First-principles data

r²SCAN+rVV10 run on amorphous SiO2 with 4.1 OH per 100 Å² of surface, reaction O-[C3H9Si]* + WCl5 → O-WCl4* + [C3H9Si]Cl at a full inhibitor layer of (dimethylamino)trimethylsilane (bound by SiMe3(NMe2) + H* → SiC3H9* + C2H7N; 2.8 per nm²), 1.45 nm² cell (remark: not checked against measurements; one patch of a glass that a learned potential made; the slab has a lower form) finished: ΔETS (vs. separated reactants) = 1.35 eV, transition-state energy relative to the adsorbed state = 1.92 eV, reaction energy before product desorption, relative to the separated reactants = 0.49 eV, overall reaction energy, separated reactants to separated products = 0.03 eV
r²SCAN+rVV10 run on amorphous Si3N4 with 4.3 NH2 and 4.3 NH per nm², carrying the product of Mo(C6H6)2 → Mo(C6H6)* + C6H6, reaction Mo(C6H6)* + H2 → MoH(C6H6)* + H* (with that H on an atom that held the fragment, with further changes of bonds), 1.16 nm² cell (remark: not checked against measurements; a lower path may exist; its edge-sharing tetrahedra may be unusually reactive; one patch of a glass that a learned potential made; the precursor's own reaction is doubtful; the slab has a lower form) finished: ΔETS (vs. separated reactants) = 1.33 eV
optB88-vdW//r²SCAN+rVV10 run on amorphous Al2O3 with 7.2 OH per 100 Å² of surface, reaction O-H* + MoO2Cl2 → O-MoO2Cl* + HCl at a full inhibitor layer of acetic acid (bound by AcOH + OH* → C2H3O2* + H2O; 5.4 per nm²), less one molecule per cell,, 1.11 nm² cell (remark: not checked against measurements; one patch of a glass that a learned potential made; the reference layer relaxed to a lower form; the slab has a lower form) finished: ΔETS (vs. separated reactants) = 0.20 eV, transition-state energy relative to the adsorbed state = 1.33 eV, reaction energy before product desorption, relative to the separated reactants = -0.36 eV, overall reaction energy, separated reactants to separated products = 0.11 eV